Calculated properties

r2SCAN+rVV10 predicts that a C atom (bonded to 3 H and O; one of 3 alike) of intact adsorbed Si(nPr)(OMe)3 on clean Cu(111) (areal coverage of 0.67 per square nanometer) has a bond length C-H of 1.09 Å, a bond length C-O of 1.44 Å and a height above the adsorbate-free surface's top heavy atom of 2.9 Å.